We ran r2SCAN+rVV10 on MnIn₇As₈S₃₂ (No. 82) and found that its average volume per atom is 25.1 Å³ per atom.
When Al₃₁Si (No. 221) is calculated with DFT (r2SCAN), the average volume per atom is 15.9 Å³ per atom.